Simulation summary

SiO2 on Si0.75Ge0.25(110) strained to Si, Si dangling bond (backed by three Si, a centre of the Pb family) with B in place of the Si near the interface, 0.8 Å into the Si0.75Ge0.25 from interface 2 / r²SCAN (remark: one site in one model; shallow levels aren't counted) / stable charge across the gap of Si0.75Ge0.25 0.00 e